First-principles data

According to SevenNet-l3i5 (machine-learned potential), NiZn5 (R32) has a volume of 13.7 Å3/atom.

At the PET-OMAD-S (machine-learned potential) level, tetragonal Mg$_2$ScAg$_3$ (P4/mmm, #123) shows a highest Γ-point phonon frequency of the simulation cell of 241.9 1/cm.